Relaxed structures from a DFT study of Be on Si's site at the 90° Shockley partial in Si (Fd-3m)

They can include metastable forms and reference structures, such as a clean host or a free molecule. Learned potentials proposed many of the starting structures, and made any amorphous part.

The defect in the dipole's cell (BeSi575), relaxed in r2SCAN:
576
Lattice="18.8433 -18.9121 -0.0004 21.0148 18.9121 -0.0003 0 0 15.3992" pbc="T T T"
Si 23.081 -12.994 0.043
Si 18.671 -12.201 0.042
Si 25.254 -12.162 0.032
Si 11.932 -9.842 0.036
Si 14.173 -9.043 0.001
Si 9.705 -5.785 0.05
Si 30.718 5.807 0.049
Si 26.252 9.061 0.003
Si 15.183 9.837 0
Si 21.78 9.851 0.003
Si 28.492 9.863 0.037
Si 21.003 -16.152 0.109
Si 16.551 -15.347 0.103
Si 16.455 -12.986 0.053
Si 7.472 -6.651 0.057
Si 9.695 -3.37 0.069
Si 5.055 -2.749 0.117
Si 35.354 2.76 0.121
Si 8.646 2.891 0.126
Si 30.726 3.393 0.069
Si 4.337 3.565 0.104
Si 32.95 6.672 0.056
Si 15.138 12.172 0.066
Si 21.743 12.212 0.053
Si 17.312 13.003 0.069
Si 23.959 12.999 0.058
Si 23.856 15.359 0.107
Si 19.355 16.159 0.145
Si 31.733 -2.888 0.167
Si 37.931 -0.39 0.21
Si 2.474 0.402 0.205
Si 17.157 15.351 0.162
Si 4.732 -0.393 0.268
Si 35.678 0.402 0.278
Si 31.326 -0.602 0.54
Si 9.089 0.614 0.534
Si 29.053 -0.63 1.393
Si 11.362 0.624 1.419
Si 26.476 -3.582 1.748
Si 15.751 -0.396 1.683
Si 22.433 -0.386 1.741
Si 18.015 0.394 1.743
Si 24.697 0.401 1.678
Si 26.387 -5.92 1.831
Si 13.155 -3.472 1.82
Si 19.927 -3.539 1.818
Si 28.701 -2.905 1.808
Si 15.459 -2.741 1.811
Si 22.17 -2.737 1.804
Si 18.289 2.744 1.809
Si 24.981 2.749 1.81
Si 11.776 2.905 1.78
Si 20.525 3.55 1.819
Si 27.279 3.487 1.817
Si 13.991 3.593 1.796
Si 14.05 5.931 1.839
Si 15.299 -9.833 1.931
Si 21.951 -9.844 1.911
Si 28.512 -9.818 1.853
Si 17.532 -9.051 1.915
Si 24.148 -9.038 1.898
Si 30.683 -6.793 1.892
Si 17.57 -6.688 1.87
Si 24.18 -6.694 1.851
Si 13.089 -5.852 1.878
Si 19.806 -5.898 1.858
Si 20.63 5.909 1.864
Si 27.339 5.868 1.878
Si 16.255 6.702 1.864
Si 22.863 6.701 1.873
Si 9.682 6.782 1.851
Si 16.272 9.047 1.914
Si 22.894 9.065 1.921
Si 11.886 9.805 1.863
Si 18.468 9.854 1.923
Si 25.125 9.85 1.933
Si 17.691 -16.14 2.035
Si 19.889 -15.349 2.025
Si 13.092 -13.008 1.987
Si 19.786 -12.993 1.973
Si 15.32 -12.203 1.972
Si 21.984 -12.199 1.961
Si 10.815 -9.02 1.962
Si 10.829 -6.616 1.963
Si 32.862 -5.992 2.003
Si 6.313 -5.884 1.988
Si 6.237 -3.513 2.028
Si 8.462 -2.65 2.032
Si 31.954 2.676 2.032
Si 5.434 2.764 2.04
Si 34.177 3.533 2.029
Si 7.564 3.652 2.039
Si 7.503 5.982 1.963
Si 29.596 6.636 1.963
Si 29.609 9.04 1.963
Si 18.425 12.209 1.979
Si 25.1 12.221 1.976
Si 20.623 13.004 1.984
Si 20.507 15.359 2.038
Si 22.71 16.152 2.038
Si 32.661 -3.674 2.15
Si 34.846 -2.769 2.11
Si 1.4 -0.399 2.124
Si 39.007 0.411 2.126
Si 34.599 -0.406 2.225
Si 5.8 0.418 2.216
Si 8.082 -0.313 2.394
Si 32.336 0.343 2.389
Si 12.378 -0.306 3.415
Si 28.069 0.313 3.394
Be 29.649 -3.816 3.52
Si 25.78 -0.404 3.576
Si 14.673 0.404 3.583
Si 27.454 -6.754 3.744
Si 16.565 -3.537 3.742
Si 23.254 -3.531 3.73
Si 18.831 -2.75 3.736
Si 25.495 -2.754 3.686
Si 12.028 -2.647 3.738
Si 19.094 -0.399 3.674
Si 21.351 0.408 3.671
Si 14.999 2.748 3.713
Si 28.403 2.658 3.734
Si 21.614 2.76 3.739
Si 17.221 3.539 3.737
Si 23.875 3.549 3.74
Si 10.773 3.752 3.731
Si 18.645 -9.838 3.845
Si 25.226 -9.835 3.826
Si 27.421 -9.066 3.778
Si 20.862 -9.046 3.832
Si 14.204 -6.663 3.807
Si 20.901 -6.687 3.786
Si 16.461 -5.899 3.79
Si 23.12 -5.885 3.771
Si 29.624 -5.94 3.796
Si 17.322 5.896 3.783
Si 23.971 5.912 3.792
Si 10.777 6.056 3.767
Si 12.995 6.737 3.768
Si 19.536 6.7 3.794
Si 26.225 6.681 3.807
Si 12.99 9.057 3.788
Si 19.564 9.059 3.842
Si 15.186 9.834 3.843
Si 16.457 -12.985 3.903
Si 23.081 -12.997 3.893
Si 18.673 -12.199 3.892
Si 25.253 -12.167 3.881
Si 11.932 -9.842 3.887
Si 14.173 -9.043 3.851
Si 7.472 -6.651 3.907
Si 9.705 -5.785 3.9
Si 9.695 -3.37 3.92
Si 30.729 3.39 3.925
Si 30.719 5.805 3.902
Si 32.95 6.672 3.907
Si 26.252 9.061 3.853
Si 21.779 9.852 3.852
Si 28.492 9.863 3.887
Si 15.148 12.169 3.906
Si 21.743 12.213 3.9
Si 17.321 13.002 3.909
Si 23.959 13 3.906
Si 21.003 -16.153 3.959
Si 16.553 -15.345 3.951
Si 5.055 -2.749 3.966
Si 35.354 2.764 3.967
Si 8.646 2.892 3.977
Si 4.336 3.564 3.954
Si 17.196 15.355 3.972
Si 23.855 15.359 3.953
Si 19.383 16.165 3.965
Si 4.732 -0.393 4.117
Si 37.932 -0.389 4.057
Si 2.474 0.402 4.054
Si 35.676 0.406 4.124
Si 31.568 -2.844 4.152
Si 31.346 -0.534 4.398
Si 9.089 0.614 4.384
Si 29.1 -0.596 5.252
Si 11.361 0.624 5.27
Si 28.927 -2.932 5.505
Si 15.751 -0.395 5.533
Si 24.694 0.403 5.519
Si 26.628 -3.61 5.551
Si 22.169 -2.736 5.641
Si 22.431 -0.385 5.588
Si 18.014 0.395 5.592
Si 11.776 2.906 5.63
Si 13.991 3.593 5.646
Si 28.52 -9.806 5.704
Si 24.155 -9.037 5.746
Si 30.715 -6.789 5.683
Si 17.57 -6.688 5.719
Si 24.19 -6.691 5.698
Si 13.088 -5.851 5.728
Si 19.806 -5.897 5.705
Si 26.408 -5.937 5.662
Si 13.154 -3.472 5.671
Si 19.925 -3.539 5.662
Si 15.458 -2.741 5.66
Si 18.289 2.745 5.658
Si 24.979 2.75 5.657
Si 27.278 3.488 5.664
Si 20.525 3.551 5.667
Si 14.05 5.932 5.688
Si 20.629 5.911 5.713
Si 27.339 5.869 5.727
Si 16.255 6.703 5.714
Si 22.862 6.702 5.722
Si 9.685 6.791 5.704
Si 11.899 9.81 5.711
Si 13.095 -13.006 5.838
Si 19.788 -12.991 5.823
Si 15.322 -12.202 5.822
Si 21.986 -12.197 5.811
Si 15.3 -9.832 5.78
Si 21.956 -9.842 5.761
Si 17.533 -9.05 5.765
Si 10.815 -9.02 5.813
Si 10.828 -6.616 5.813
Si 32.891 -5.98 5.833
Si 6.312 -5.884 5.838
Si 7.507 5.986 5.813
Si 29.596 6.637 5.814
Si 16.273 9.047 5.761
Si 29.609 9.041 5.813
Si 22.893 9.066 5.771
Si 18.468 9.855 5.772
Si 25.125 9.851 5.783
Si 18.428 12.21 5.824
Si 25.099 12.221 5.825
Si 20.626 13.005 5.831
Si 17.692 -16.139 5.884
Si 19.89 -15.348 5.875
Si 32.824 -3.643 5.928
Si 6.236 -3.513 5.877
Si 34.962 -2.748 5.911
Si 8.46 -2.649 5.882
Si 31.964 2.679 5.892
Si 5.436 2.766 5.89
Si 34.184 3.535 5.881
Si 7.565 3.655 5.889
Si 20.508 15.36 5.881
Si 22.711 16.152 5.885
Si 1.401 -0.399 5.972
Si 39.008 0.412 5.974
Si 34.616 -0.4 6.08
Si 5.801 0.419 6.066
Si 8.082 -0.312 6.244
Si 32.347 0.349 6.272
Si 28.056 0.314 7.245
Si 12.377 -0.306 7.264
Si 25.775 -0.403 7.414
Si 14.673 0.405 7.433
Si 23.28 -3.533 7.54
Si 25.537 -2.758 7.481
Si 19.093 -0.398 7.522
Si 21.35 0.409 7.518
Si 27.428 -9.054 7.632
Si 20.901 -6.686 7.632
Si 27.44 -6.733 7.607
Si 29.661 -6.061 7.62
Si 16.461 -5.899 7.638
Si 23.121 -5.886 7.615
Si 29.699 -3.752 7.556
Si 16.565 -3.537 7.59
Si 18.831 -2.75 7.58
Si 12.026 -2.646 7.588
Si 14.999 2.748 7.563
Si 28.403 2.66 7.578
Si 21.613 2.761 7.587
Si 17.221 3.539 7.587
Si 23.875 3.549 7.588
Si 10.773 3.753 7.581
Si 17.322 5.896 7.633
Si 23.97 5.913 7.642
Si 10.779 6.057 7.617
Si 12.997 6.737 7.619
Si 19.536 6.701 7.643
Si 12.997 9.057 7.637
Si 23.084 -12.993 7.743
Si 18.674 -12.198 7.741
Si 25.257 -12.161 7.732
Si 11.932 -9.842 7.736
Si 18.645 -9.838 7.694
Si 25.231 -9.827 7.678
Si 14.172 -9.043 7.701
Si 20.862 -9.046 7.68
Si 14.204 -6.663 7.656
Si 26.224 6.682 7.656
Si 19.564 9.06 7.691
Si 26.251 9.063 7.703
Si 15.191 9.837 7.691
Si 21.779 9.853 7.701
Si 28.491 9.863 7.737
Si 15.158 12.172 7.745
Si 21.743 12.214 7.75
Si 21.004 -16.152 7.808
Si 16.555 -15.344 7.802
Si 16.458 -12.984 7.753
Si 7.47 -6.651 7.758
Si 9.704 -5.785 7.75
Si 9.692 -3.37 7.77
Si 5.054 -2.748 7.815
Si 35.359 2.764 7.819
Si 8.646 2.893 7.827
Si 30.729 3.393 7.775
Si 4.338 3.566 7.804
Si 30.718 5.807 7.752
Si 32.95 6.671 7.757
Si 17.331 13.003 7.758
Si 23.959 13.001 7.756
Si 17.222 15.355 7.822
Si 23.854 15.36 7.802
Si 19.401 16.164 7.818
Si 31.807 -2.882 7.897
Si 37.941 -0.39 7.909
Si 2.474 0.403 7.903
Si 4.732 -0.392 7.967
Si 35.687 0.408 7.979
Si 31.34 -0.601 8.249
Si 9.089 0.615 8.235
Si 29.067 -0.608 9.106
Si 11.362 0.624 9.12
Si 28.668 -2.893 9.447
Si 15.751 -0.395 9.382
Si 22.43 -0.386 9.433
Si 18.014 0.395 9.441
Si 24.691 0.398 9.366
Si 26.382 -5.929 9.524
Si 26.459 -3.591 9.46
Si 13.155 -3.472 9.519
Si 19.936 -3.54 9.497
Si 15.459 -2.741 9.509
Si 22.186 -2.738 9.469
Si 18.288 2.745 9.508
Si 24.98 2.747 9.502
Si 11.777 2.906 9.48
Si 27.278 3.486 9.512
Si 13.991 3.593 9.497
Si 20.524 3.551 9.517
Si 14.051 5.932 9.539
Si 15.299 -9.833 9.63
Si 21.951 -9.844 9.611
Si 28.522 -9.803 9.557
Si 17.532 -9.051 9.614
Si 24.148 -9.039 9.597
Si 30.739 -6.792 9.564
Si 17.57 -6.688 9.567
Si 24.175 -6.695 9.55
Si 13.089 -5.852 9.577
Si 19.807 -5.898 9.552
Si 20.629 5.912 9.563
Si 27.339 5.868 9.575
Si 16.256 6.703 9.564
Si 22.861 6.703 9.572
Si 9.686 6.793 9.554
Si 16.274 9.048 9.611
Si 22.891 9.067 9.621
Si 11.904 9.804 9.563
Si 18.47 9.855 9.623
Si 25.123 9.852 9.633
Si 17.693 -16.14 9.735
Si 19.89 -15.348 9.726
Si 13.093 -13.01 9.688
Si 19.787 -12.992 9.673
Si 15.32 -12.204 9.672
Si 21.985 -12.198 9.661
Si 10.815 -9.02 9.662
Si 10.828 -6.616 9.662
Si 32.916 -5.985 9.685
Si 6.31 -5.884 9.689
Si 6.232 -3.513 9.729
Si 8.458 -2.65 9.733
Si 31.96 2.667 9.737
Si 5.436 2.767 9.74
Si 34.181 3.53 9.73
Si 7.566 3.657 9.739
Si 7.507 5.988 9.663
Si 29.595 6.637 9.664
Si 29.608 9.041 9.663
Si 18.43 12.209 9.677
Si 25.096 12.223 9.676
Si 20.627 13.004 9.683
Si 20.517 15.359 9.737
Si 22.715 16.152 9.738
Si 32.874 -3.655 9.798
Si 34.993 -2.753 9.77
Si 1.404 -0.399 9.824
Si 39.012 0.411 9.827
Si 34.617 -0.406 9.927
Si 5.8 0.42 9.916
Si 8.081 -0.312 10.094
Si 32.338 0.331 10.108
Si 12.379 -0.306 11.114
Si 28.053 0.322 11.103
Si 25.762 -0.393 11.271
Si 14.674 0.404 11.283
Si 29.658 -3.746 11.401
Si 16.571 -3.537 11.435
Si 23.218 -3.53 11.414
Si 18.839 -2.751 11.423
Si 25.438 -2.738 11.378
Si 12.029 -2.647 11.437
Si 19.094 -0.399 11.371
Si 21.35 0.406 11.366
Si 15 2.747 11.413
Si 28.4 2.664 11.431
Si 21.614 2.759 11.435
Si 17.222 3.539 11.438
Si 23.875 3.547 11.436
Si 10.773 3.753 11.431
Si 18.642 -9.84 11.544
Si 25.227 -9.827 11.528
Si 27.424 -9.053 11.482
Si 20.857 -9.048 11.53
Si 14.205 -6.663 11.506
Si 20.893 -6.689 11.484
Si 27.428 -6.732 11.459
Si 29.645 -6.052 11.473
Si 16.462 -5.899 11.487
Si 23.108 -5.887 11.469
Si 17.321 5.897 11.485
Si 23.97 5.911 11.489
Si 10.778 6.058 11.467
Si 12.997 6.737 11.47
Si 19.536 6.701 11.495
Si 26.223 6.682 11.504
Si 12.998 9.057 11.492
Si 19.562 9.06 11.544
Si 15.194 9.831 11.545
Si 16.456 -12.986 11.603
Si 23.082 -12.993 11.592
Si 18.672 -12.2 11.591
Si 25.255 -12.161 11.581
Si 11.932 -9.843 11.586
Si 14.173 -9.044 11.55
Si 7.471 -6.65 11.607
Si 9.704 -5.784 11.6
Si 9.694 -3.37 11.619
Si 30.729 3.389 11.622
Si 30.718 5.804 11.6
Si 32.95 6.67 11.606
Si 26.251 9.063 11.551
Si 21.777 9.853 11.554
Si 28.491 9.864 11.586
Si 15.162 12.164 11.605
Si 21.74 12.214 11.604
Si 17.332 13.002 11.612
Si 23.956 13 11.609
Si 21.004 -16.153 11.659
Si 16.554 -15.346 11.652
Si 31.773 -2.885 11.716
Si 5.049 -2.749 11.67
Si 35.357 2.762 11.669
Si 8.647 2.893 11.676
Si 4.337 3.566 11.654
Si 17.235 15.354 11.686
Si 23.847 15.359 11.661
Si 19.408 16.163 11.678
Si 4.732 -0.393 11.818
Si 37.939 -0.391 11.758
Si 2.474 0.402 11.755
Si 35.684 0.406 11.827
Si 31.334 -0.603 12.095
Si 9.089 0.615 12.084
Si 29.06 -0.61 12.959
Si 11.362 0.623 12.968
Si 15.753 -0.396 13.232
Si 24.687 0.407 13.224
Si 26.432 -3.588 13.313
Si 28.641 -2.895 13.288
Si 22.151 -2.734 13.34
Si 22.425 -0.385 13.287
Si 18.017 0.393 13.292
Si 11.777 2.904 13.328
Si 13.991 3.592 13.347
Si 28.517 -9.804 13.406
Si 24.144 -9.04 13.447
Si 30.726 -6.787 13.418
Si 17.568 -6.689 13.418
Si 24.169 -6.696 13.401
Si 13.09 -5.851 13.427
Si 19.802 -5.899 13.405
Si 26.373 -5.926 13.376
Si 13.159 -3.472 13.368
Si 19.915 -3.54 13.359
Si 15.466 -2.742 13.358
Si 18.29 2.743 13.357
Si 24.978 2.753 13.356
Si 20.527 3.548 13.367
Si 27.275 3.494 13.363
Si 14.051 5.931 13.39
Si 20.63 5.908 13.413
Si 27.337 5.873 13.424
Si 16.255 6.703 13.417
Si 22.863 6.7 13.422
Si 9.684 6.792 13.403
Si 11.898 9.808 13.414
Si 13.092 -13.011 13.538
Si 19.785 -12.993 13.522
Si 15.319 -12.205 13.521
Si 21.983 -12.2 13.511
Si 15.297 -9.834 13.48
Si 21.949 -9.845 13.46
Si 17.53 -9.052 13.464
Si 10.815 -9.019 13.512
Si 10.829 -6.615 13.512
Si 32.903 -5.985 13.536
Si 6.312 -5.884 13.538
Si 7.506 5.987 13.513
Si 29.595 6.638 13.511
Si 16.271 9.048 13.468
Si 29.609 9.042 13.512
Si 22.893 9.064 13.471
Si 25.125 9.85 13.483
Si 18.467 9.855 13.477
Si 18.422 12.21 13.534
Si 25.098 12.221 13.526
Si 20.621 13.004 13.539
Si 17.69 -16.142 13.586
Si 19.888 -15.349 13.576
Si 32.837 -3.656 13.634
Si 6.236 -3.513 13.578
Si 34.963 -2.757 13.618
Si 8.46 -2.65 13.581
Si 31.958 2.664 13.585
Si 5.436 2.766 13.589
Si 34.179 3.528 13.58
Si 7.566 3.656 13.589
Si 20.495 15.358 13.606
Si 22.701 16.151 13.6
Si 1.4 -0.399 13.675
Si 39.008 0.41 13.678
Si 34.612 -0.407 13.774
Si 5.801 0.419 13.766
Si 8.082 -0.313 13.944
Si 32.335 0.327 13.955
Si 12.378 -0.306 14.964
Si 28.055 0.332 14.952
Si 25.766 -0.395 15.121
Si 14.674 0.403 15.133
Si 29.604 -3.729 15.248
Si 25.437 -2.74 15.236
Si 19.095 -0.399 15.224
Si 21.352 0.407 15.222
Si 27.422 -9.053 15.331
Si 20.894 -6.689 15.336
Si 27.425 -6.733 15.307
Si 29.639 -6.036 15.333
Si 16.462 -5.899 15.34
Si 23.11 -5.886 15.322
Si 16.568 -3.537 15.292
Si 23.217 -3.529 15.269
Si 18.834 -2.751 15.286
Si 12.03 -2.647 15.286
Si 15 2.746 15.263
Si 28.398 2.669 15.277
Si 21.615 2.759 15.289
Si 17.223 3.537 15.287
Si 23.876 3.547 15.291
Si 10.773 3.749 15.279
Si 17.323 5.894 15.334
Si 23.971 5.911 15.342
Si 10.777 6.053 15.315
Si 12.994 6.736 15.318
Si 19.537 6.699 15.344
Si 12.99 9.056 15.342
Si 18.642 -9.84 15.394
Si 25.226 -9.829 15.377
Si 20.857 -9.048 15.381
Si 14.205 -6.663 15.357
Si 26.225 6.68 15.357
Si 19.565 9.058 15.393
